Simulation summary

transition-state theory on HSE06-D3(BJ)//r2SCAN+rVV10 with a ωB97M-V cluster correction predicts that the reaction Si-H* + AlMe3 → Si-AlMe2* + CH4 (ligand exchange on a hydrogen-ended surface) on Si(111), with one H on each top Si atom (1.15 nm² cell) (remark: not checked against measurements) has a log10 of the rate constant of crossing the barrier in s⁻¹ (from the adsorbed state, 300 °C) of -0.1 and a log10 of the rate constant of crossing the barrier in s⁻¹ (from the adsorbed state, 400 °C) of 1.6.
transition-state theory on RPBE//r2SCAN+rVV10 predicts that the reaction OMe* → O* + CH3* (ligand's decomposition on a metal; following MeOH → OMe* + H) on clean (110) surface of Mo (in-plane supercell area 1.12 nm²) (remark: a structure isn't fully relaxed) has a log10 of the rate constant of crossing the barrier in s⁻¹ (100 °C) of -1.1, a log10 of the rate constant of crossing the barrier in s⁻¹ (200 °C) of 1.9, a log10 of the rate constant of crossing the barrier in s⁻¹ (300 °C) of 4.0 and a log10 of the rate constant of crossing the barrier in s⁻¹ (400 °C) of 5.4.
transition-state theory on ωB97M-V//r2SCAN+rVV10 predicts that the reaction O-AlMeCl* + H2O → O-AlCl(OH)* + CH4 (co-reactant's ligand exchange; following O-H* + AlMe2Cl → O-AlMeCl* + CH4; the grafted Al is bonded to one O and one OH of the surface) on α-cristobalite SiO2(101) with 4.9 single silanols per nm² (1.63 nm² cell) (remark: r2SCAN+rVV10 missed its lab check on barriers) has a log10 of the rate constant of crossing the barrier in s⁻¹ (from the adsorbed state, 400 °C) of 2.7.
transition-state theory on r2SCAN+rVV10 gives the etch step *RuO2 + *Cl → RuO2Cl(g) (the Ru is an adatom, and takes Cl from the terrace) on Ru(0001) whose terrace holds 4.0 Cl atoms per nm² (1.01 nm² slab cell) (remark: not checked against measurements; a higher saddle may lie on the way; the products lie above the transition state) a log10 of the rate constant of crossing the barrier in s⁻¹ (25 °C) of 1.9, a log10 of the rate constant of crossing the barrier in s⁻¹ (250 °C) of 6.7 and a log10 of the rate constant of crossing the barrier in s⁻¹ (600 °C) of 9.2.